First-principles data

sphalerite (ZnS), (V_Zn–V_Zn) defect complex, charge -2, atom: S with 3 Zn at 2.25 to 2.28 Å, 2.2 Å from the defect / r2SCAN ΔSCF (remark: such values missed their lab check, which had only other elements) / core-level S 2p binding-energy shift (relative to the perfect crystal): -1.68 eV / initial-state part of the S 2p shift (relative to the perfect crystal): -1.72 eV / final-state (screening) part of the S 2p shift (relative to the perfect crystal): 0.04 eV